{"compound": "ZB gallium(III) arsenide", "system": "H at an interstitial site complexed with As on the Ga site, charge 0, spin 1/2, about C3v symmetry, nucleus: As with 3 Ga at 2.43 Å, 4.06 Å from the atom with the most spin", "method": "HSE", "remark": "this charge is never the stable one; rough, as it's sensitive to the k-mesh", "arsenic-75 quadrupolar coupling constant CQ [MHz]": -36.8, "EFG asymmetry (Vxx − Vyy)/Vzz": 0.00}